Ta3Cr2Ru [P4/mmm]
functional: r2SCAN
mean interband ε″ (800–2500 nm): 27

Ti3CTe3 [P2_1/m]
functional: r2SCAN+rVV10
ħω_p: 2.12 eV
root mean square (RMS) electron velocity on the Fermi surface: 3.14 ×10⁵ m/s
electrical resistivity times electron MFP: 37.5 ×10⁻¹⁶ Ω m²
min. plasma freq.: 0.56 eV
ωp,max: 3.50 eV
figure of merit ρλ along the optimal transport axis: 14.3 ×10⁻¹⁶ Ω m²

GeSb2Te4 [R3m]
functional: r2SCAN+rVV10 shifted to the HSE06 gap
refractive index for 589 nm light polarised normal to the c axis: 4.72
refractive index along the c axis at 589 nm: 6.35
experimental value: GeSb2Te4 (amorphous): refractive index = 4.1 (film, at 650 nm); GeSb2Te4 (rock salt, Fm-3m): refractive index = 3.6 (film, at 650 nm)

Sc8PTe4S3 [R-3m]
functional: r2SCAN
Bader volume averaged over Sc sites: 11.6 Å3
Bader volume averaged over P sites: 28.4 Å3
Bader volume averaged over Te sites: 35.9 Å3
Bader volume averaged over S sites: 26.2 Å3

Heusler CeCu2In
functional: r2SCAN
bare conduction-electron plasma energy Ep: 3.35 eV
lowest plasmon energy ħω_pl: 12.71 eV
LSPR quality factor −ε′/ε″ (λ = 633 nm): 0.34
solar absorptance at zero transmittance: 44 %
visible transmittance T_vis at a film thickness of 10 nm: 43 %
mean interband ε″ (800–2500 nm): 41

UNb2O7 [Cmcm]
functional: r2SCAN+U
reflectance at 450 nm: 18 %
reflectance at 550 nm: 17 %
reflectance at 633 nm: 18 %
reflectance at 650 nm: 18 %

Ti3PbC2 [P6_3/mmc]
functional: r2SCAN
density of states at the Fermi level with spin-orbit coupling: 0.35 per eV per atom

CaBiS2Cl [C2/m]
functional: r2SCAN+rVV10
mean atomic volume: 26.0 Å3/atom

kambaldaite (NaNi4(CO3)3(OH)3·3H2O)
functional: r2SCAN+U+rVV10 shifted to the HSE06 gap
direct absorption onset at α = 1 μm⁻¹: 5.40 eV
calculated energy difference ΔE (absorption onset minus band gap): 0.00 eV
direct absorption onset at α = 10 μm⁻¹: 5.76 eV
direct-transition absorption coefficient α(589 nm): 0.00 per μm
theoretical maximum power conversion efficiency of a 0.5 μm thick solar cell from direct absorption: 0.0 %

TiPt2Cu2 [C2/m]
functional: r2SCAN
C46: -0.1 GPa

HfPd9Cu2 [P4/mmm]
functional: r2SCAN
real permittivity ε′ at 633 nm: -5.7
ε2 at 633 nm: 19

ScMoB2 [Pmc2_1]
functional: r2SCAN
real permittivity ε′ at 633 nm: 10
ε2 at 633 nm: 18

Rb2TcBr4Cl2 [I4/mmm]
functional: r2SCAN+rVV10
electron effective mass: 2.50 m_e

Mn3Sn2Se2 [R-3m]
functional: r2SCAN
resistivity × MFP, worst axis: 28.6 ×10⁻¹⁶ Ω m²
spin polarisation of the current: 30 %

Rb3U4O12 [R-3m]
functional: HSE06
calculated VBM–CBM gap: 2.97 eV

C16H14Cl2N2 [P-1]
functional: r2SCAN+rVV10 shifted to the HSE06 gap
refractive index extrapolated to infinite wavelength: 1.79
ε∞: 3.21
index of refraction n for 589 nm light: 1.83
birefringence in the long-wavelength limit: 0.080
optical birefringence at 589 nm: 0.088
V-number: 25

Sr2Cu2Sn3 [Cmcm]
functional: r2SCAN
per-atom electron population of the occupied Cu(3d) states: 9.8
DOS-weighted average of E − EF over occupied Cu 3d states: -2.64 eV
per-atom electron population of the occupied Sn(5s) states: 1.6
DOS-weighted average of E − EF over occupied Sn 5s states: -7.23 eV
per-atom electron population of the occupied Sn(5p) states: 3.4
DOS-weighted average of E − EF over occupied Sn 5p states: -2.10 eV

CuCr4Se8 [F-43m]
functional: r2SCAN
net magnetic moment μ: 0.78 μB per atom

BaAg5Sn2 [Immm]
functional: r2SCAN
ħω_p: 4.59 eV
root mean square (RMS) electron velocity on the Fermi surface: 7.39 ×10⁵ m/s
electrical resistivity times electron MFP: 18.2 ×10⁻¹⁶ Ω m²
min. plasma freq.: 4.03 eV
ωp,max: 4.92 eV
figure of merit ρλ along the optimal transport axis: 16.2 ×10⁻¹⁶ Ω m²

IrGe13Si17P [Pm]
functional: r2SCAN
mean atomic volume: 20.9 Å3/atom

C12H19NO6 [P21]
functional: r2SCAN+rVV10
electron effective mass: 5.60 m_e

KSCN [Pbcm]
functional: r2SCAN
S quadrupolar coupling constant CQ (absolute value): 36.5 MHz
highest S NQR frequency: 18.3 MHz

K4Np3PuS8 [R-3m]
functional: r2SCAN+rVV10
net magnetic moment μ: 1.06 μB per atom

Sr2ZnGa3 [Fmmm]
functional: r2SCAN
Bader volume averaged over Sr sites: 20.9 Å3
Bader volume averaged over Zn sites: 25.4 Å3
Bader volume averaged over Ga sites: 28.8 Å3

MnNi2Ir [I-4m2]
functional: r2SCAN
imaginary dielectric function ε2 (interband only) at 3 eV: 20
imaginary dielectric function ε2 (interband only) at 5 eV: 6.1

V6Ni16Si7 [Fm-3m]
functional: r2SCAN
shear modulus: 106 GPa
elastic modulus (E): 271 GPa
Poisson's ratio ν: 0.28
crystallographic density Dx: 7.20 g/cm^3
modulus of hydrostatic compression: 202 GPa
universal elastic anisotropy (AU): 0.02

NiRh3Pt [C2/m]
functional: r2SCAN
on-site magnetic moment m_Ni: 0.97 μ_B
on-site magnetic moment m_Pt: 0.21 μ_B

CsGeTaS5 [P-1]
functional: r2SCAN+rVV10
effective mass of holes at an angle of 18° to [01−1]: 0.97 m_e
effective hole mass along a direction 19° from the a axis: 2.7 m_e
effective mass of holes at an angle of 18° to [011]: 5.0 m_e

AgSb2 [P2_1/c]
functional: r2SCAN+rVV10
formation enthalpy: 0.09 eV per atom

NdPdSb2 [P4/nmm]
functional: r2SCAN
real permittivity ε′ at 633 nm: -3.5
ε2 at 633 nm: 10

CaAgIn6 [P4/mmm]
functional: r2SCAN
real permittivity ε′ at 633 nm: -12
ε2 at 633 nm: 28

GePoO4 [I4_1/amd]
functional: r2SCAN
VB1–VB2 splitting: 0.00 eV